When CuBa2SeO6 in Fm-3m is calculated with PBEsol (remark: doubtful: the cell is unstable against strain in DFT), the c11 is 102.8 GPa, the c12 is 146.1 GPa and the c44 is 92.31 GPa.

When SnMgNa2Se4 in I-4 is calculated with PET-OMAD-S (machine-learned potential) (remark: doubtful: it relaxed to a cell whose proportions differ from the given one's by over 8%), the c11 is 55.70 GPa, the c12 is 20.55 GPa, the c13 is 21.19 GPa, the c33 is 16.65 GPa and the c44 is 12.37 GPa.

When LiN3 in R-3m is calculated with WC (remark: doubtful: the cell is unstable against strain in DFT), the c11 is 58.46 GPa, the c12 is 15.94 GPa, the c13 is 18.95 GPa, the c33 is 169.4 GPa and the c44 is -8.74 GPa.

We ran PET-OMat-S (machine-learned potential) on WBaS4 in I41/a and found that its c11 is 42.46 GPa, its c12 is 22.21 GPa, its c13 is 20.74 GPa, its c33 is 36.48 GPa and its c44 is 9.64 GPa.

We ran PBEsol on Mg2CuSn in F-43m (remark: doubtful: the cell is unstable against strain in DFT) and found that its c11 is 41.29 GPa, its c12 is 65.48 GPa and its c44 is 6.55 GPa.

We ran SOGGA11 on InYFr2I6 in Fm-3m and found that its c11 is 0.36 GPa, its c12 is 7.21 GPa and its c44 is 3.74 GPa.

We ran PBEsol on SrMgNH in R3m (remark: doubtful: the cell is unstable against strain in DFT) and found that its c11 is 115.6 GPa, its c12 is 53.40 GPa, its c13 is 19.47 GPa, its c33 is 80.72 GPa and its c44 is -6.57 GPa.

When As3BN4 in P-43m is calculated with SevenNet-0 (machine-learned potential), the c11 is 110.2 GPa, the c12 is 60.14 GPa and the c44 is -7.35 GPa.

We ran PET-OMAD-S (machine-learned potential) on Sn2InAu2Sb in P-4m2 and found that its c11 is 70.79 GPa, its c12 is 67.83 GPa, its c13 is 56.99 GPa, its c33 is 77.26 GPa and its c44 is -0.36 GPa.

We ran PBEsol on AlNa2F5 in P4/mmm (remark: doubtful: the cell is unstable against strain in DFT) and found that its c11 is 63.30 GPa, its c12 is 4.90 GPa, its c13 is 9.67 GPa, its c33 is 154.6 GPa and its c44 is -9.52 GPa.

When MnPtAg in I4mm is calculated with HSE06 (remark: doubtful: the cell is unstable against strain in DFT), the c11 is 42.60 GPa, the c12 is 180.4 GPa, the c13 is 114.9 GPa, the c33 is 116.6 GPa and the c44 is 76.11 GPa.

When Zr4V2C3 in P31m is calculated with HSE06 (remark: doubtful: the cell is unstable against strain in DFT), the c11 is 307.9 GPa, the c12 is 71.25 GPa, the c13 is 55.74 GPa, the c33 is 224.9 GPa and the c44 is -253.6 GPa.

We ran PET-OMAD-S (machine-learned potential) on HgCN2 in R-3m and found that its c11 is 73.14 GPa, its c12 is 88.61 GPa, its c13 is 69.60 GPa, its c33 is 191.1 GPa and its c44 is -3.62 GPa.

When InAl2NAs2 in P3m1 is calculated with PET-OMAD-S (machine-learned potential), the c11 is 80.38 GPa, the c12 is 81.54 GPa, the c13 is 51.31 GPa, the c33 is 178.4 GPa and the c44 is 28.10 GPa.

We ran PBEsol on AlAgZn in P-6m2 (remark: doubtful: the cell is unstable against strain in DFT) and found that its c11 is 90.07 GPa, its c12 is 115.1 GPa, its c13 is 73.33 GPa, its c33 is 120.4 GPa and its c44 is -12.88 GPa.

When AgIrS2 in P-3m1 is calculated with GAM, the c11 is 154.5 GPa, the c12 is 55.70 GPa, the c13 is 55.27 GPa, the c33 is 67.28 GPa and the c44 is -4.43 GPa.

We ran PBEsol on SrTiIrIn in F-43m (remark: doubtful: the cell is unstable against strain in DFT) and found that its c11 is 146.2 GPa, its c12 is 90.73 GPa and its c44 is -10.60 GPa.

We ran SevenNet-l3i5 (machine-learned potential) on Sn2Pt2Rh in P-3m1 (remark: doubtful: the cell is unstable against strain in DFT) and found that its c11 is 142.4 GPa, its c12 is 150.9 GPa, its c13 is 100.3 GPa, its c33 is 224.8 GPa and its c44 is 20.13 GPa.

When Cu2CaSiS4 in I-42m is calculated with MACE-MPA-0 (machine-learned potential), the c11 is 103.7 GPa, the c12 is 63.84 GPa, the c13 is 52.48 GPa, the c33 is 54.19 GPa and the c44 is 26.67 GPa.

When CsAgF2 in R-3m is calculated with PET-MAD-S 1.6+D3(BJ) (machine-learned potential), the c11 is 18.08 GPa, the c12 is 11.18 GPa, the c13 is 21.46 GPa, the c33 is 53.54 GPa and the c44 is -0.33 GPa.

We ran PBEsol on Al3MgO in Pm-3m (remark: doubtful: the cell is unstable against strain in DFT) and found that its c11 is 42.97 GPa, its c12 is 77.41 GPa and its c44 is -72.40 GPa.

We ran SevenNet-0 (machine-learned potential) on Zn3MoTi2 in P4/mmm and found that its c11 is 129.0 GPa, its c12 is 159.5 GPa, its c13 is 120.2 GPa, its c33 is 192.6 GPa and its c44 is 45.34 GPa.

When Mg3In2 in P-3m1 is calculated with PET-MAD-S 1.6 (machine-learned potential), the c11 is 49.15 GPa, the c12 is 41.94 GPa, the c13 is 26.07 GPa, the c33 is 63.98 GPa and the c44 is 0.40 GPa.

We ran LDA on AgLiS in F-43m (remark: doubtful: the cell is unstable against strain in DFT) and found that its c11 is 66.30 GPa, its c12 is 74.65 GPa and its c44 is 6.85 GPa.

We ran PET-OMat-S (machine-learned potential) on SnAgSb in F-43m and found that its c11 is 88.75 GPa, its c12 is 58.98 GPa and its c44 is -13.75 GPa.

When GaPt5 in P-62m is calculated with PET-OMat-S (machine-learned potential), the c11 is 240.3 GPa, the c12 is 248.2 GPa, the c13 is 174.4 GPa, the c33 is 277.4 GPa and the c44 is 8.12 GPa.

We ran PET-OMat-S (machine-learned potential) on Ga2FeMn in Fm-3m and found that its c11 is 62.91 GPa, its c12 is 102.5 GPa and its c44 is 68.29 GPa.

We ran PBEsol on InSr5 in R32 (remark: doubtful: the cell is unstable against strain in DFT) and found that its c11 is -4.23 GPa, its c12 is 39.86 GPa, its c13 is 5.69 GPa, its c33 is 31.65 GPa and its c44 is -15.96 GPa.

We ran PBEsol on Ti2GaAl in Fm-3m (remark: doubtful: the cell is unstable against strain in DFT) and found that its c11 is 55.18 GPa, its c12 is 153.5 GPa and its c44 is 58.20 GPa.

We ran vdW-DF2 on Zn3PbO4 in P-4m2 (remark: doubtful: the cell is unstable against strain in DFT) and found that its c11 is 154.3 GPa, its c12 is 51.07 GPa, its c13 is 85.10 GPa, its c33 is 117.2 GPa and its c44 is -124.5 GPa.

We ran PBEsol on AgCuPtSb in F-43m (remark: doubtful: the cell is unstable against strain in DFT) and found that its c11 is 127.4 GPa, its c12 is 145.1 GPa and its c44 is 34.69 GPa.

We ran PBEsol on ZnYAl4 in P-3m1 (remark: doubtful: the cell is unstable against strain in DFT) and found that its c11 is 110.8 GPa, its c12 is 56.74 GPa, its c13 is 49.03 GPa, its c33 is 150.0 GPa and its c44 is -80.91 GPa.